Computed values

Si(100)-(2×1) with the dangling bond of every dimer atom saturated by one H, surface Si atom (bonded to H and 2 Si, and to C of the adsorbate; 0.1 Å above the adsorbate-free surface's top heavy atom) beside reacted hexafluorobutadiene (split into C4F5 (on Si) and F (on Si)), areal coverage of 0.85 per square nanometer by HSE06 ΔSCF on r²SCAN+rVV10 geometries (remark: its lab check passed, but had no case like this; other products may be lower) => Si 2p3/2 core-level binding energy (CLBE, from the surface's pre-adsorption vacuum level, aligned to one measured peak) 104.56 eV, Si 2p3/2 binding energy shift relative to the substrate peak 0.65 eV